Q: What does r²SCAN+rVV10 give for Sn$_{18}$MgS$_{41}$ (P1)?
A: The ionisation energy of a free-standing layer is 6.73 eV, the vacuum level offset ΔE$_{vac}$ between the two sides of an isolated layer is 0.29 eV, the calculated band gap increase from bulk to freestanding monolayer is 0.33 eV, the isolated-layer net areal moment density m/A is 0 μB per nm² and the area-normalized exfoliation energy is 8.7 meV/Å^2.

Q: What does r²SCAN+rVV10 give for Sn$_{4}$AlCsS$_{10}$ (P$\bar{1}$)?
A: The ionisation energy of a free-standing layer is 7.17 eV, the vacuum level offset ΔE$_{vac}$ between the two sides of an isolated layer is 0.00 eV, the calculated band gap increase from bulk to freestanding monolayer is 0.05 eV, the isolated-layer net areal moment density m/A is 0 μB per nm² and the area-normalized exfoliation energy is 16.3 meV/Å^2.

Q: What does r²SCAN+D4 give for W$_{26}$S$_{53}$ (P1)?
A: The ionisation energy of a free-standing layer is 5.91 eV, the vacuum level offset ΔE$_{vac}$ between the two sides of an isolated layer is 0.13 eV, the calculated band gap increase from bulk to freestanding monolayer is 0.52 eV, the isolated-layer net areal moment density m/A is 0 μB per nm² and the area-normalized exfoliation energy is 16.8 meV/Å^2.